DFT results

| Compound | Functional | Crystallographic density Dx [g/cm3] | Formation energy with respect to competing phases [meV/atom] | Crystal binding energy relative to isolated atoms [eV atom⁻¹] | Total density of states (TDOS) at EF [per eV per atom] |
|---|---|---|---|---|---|
| antiperovskite SnBa₃O | r2SCAN+rVV10 | 5.64 | -69 | 4.25 | 0.02 |